amorphous SiO2 with 4.1 OH per nm², reaction O-H* + Si(nPr)(OMe)3 → O-Si(nPr)(OMe)2* + MeOH (Si(nPr)(OMe)3 = trimethoxy(propyl)silane), 1.45 nm² cell by HSE06-D3(BJ)//r2SCAN+rVV10 (remark: r2SCAN+rVV10 missed its lab check on barriers; one patch of a glass that a learned potential made; the slab has a lower form) → energy barrier with respect to the adsorbed state 1.47 eV, TS energy relative to separated reactants -0.07 eV
Si0.5Ge0.5(100)-(2×1) with one Cl per dimer atom, etch step (*Ge)2GeCl2 → the surface without it + GeCl2(g) (GeCl2 leaving; once the site has reacted with 1 Cl2), at a site where one Ge atom starts bonded to Cl at 2.14, Cl at 2.25, Ge at 2.43, Ge at 2.53 Å, 1.22 nm² cell by HSE06-D3(BJ)//r2SCAN+rVV10 with a ωB97M-V cluster correction (remark: r2SCAN+rVV10 missed its lab check on barriers; a lower path may exist; includes the strain of a crowded layer; one random arrangement of the alloy) → ΔE‡ relative to the initial state 1.05 eV, activation energy of the reverse reaction, measured from an intermediate 1.06 eV, max_(i<j) (E_j − E_i) along the reaction path, including desorption 1.05 eV
Si(100)(2×1)-H, one H atop each dimer atom, etch step (*Si)SiF3 + HF(g) + NH3(g) → *SiH + NH3(g) + SiF4(g) (HF breaking the last Si-Si back bond, with NH3 as the proton's relay; once the site has reacted with 2 HF), periodic surface cell, 1.18 nm² in area by HSE06-D3(BJ)//r2SCAN+rVV10 (remark: r2SCAN+rVV10 missed its lab check on barriers; a higher saddle may lie on the way) → E_act relative to an intermediate state 0.49 eV, TS energy relative to separated reactants -0.33 eV, barrier for the reverse step, starting from the adsorbed products 1.45 eV, max_(i<j) (E_j − E_i) along the reaction path, including desorption 0.57 eV
β-Si3N4(0001) with 6.0 OH and 6.0 NH per nm², reaction O-H* + Ru(EtCp)(dmpd) → O-Ru(EtCp)* + Hdmpd (Ru(EtCp)(dmpd) = (2,4-dimethylpentadienyl)(ethylcyclopentadienyl)ruthenium), 1.50 nm² cell by rev-vdW-DF2//r2SCAN+rVV10 (remark: r2SCAN+rVV10 missed its lab check on barriers; the slab has a lower form) → energy barrier with respect to the adsorbed state 1.02 eV, TS energy relative to separated reactants 0.15 eV